DFT results

When ZrMo2O8 (space group P-3m1) (at 3 GPa) is calculated with rev-vdW-DF2, the density ρ is 4.673 g/cm³, the ⟨dNN⟩ is 1.793 Å, the shortest Mo nearest-neighbour distance is 1.719 Å, the maximum first-shell bond length around molybdenum is 1.795 Å and the volume change is -18.16 %. When ZrMo2O8 (monoclinic, C2/c) at ambient pressure is measured, the density is 4.771 g/cm³ (powder, X-ray density, X-ray diffraction).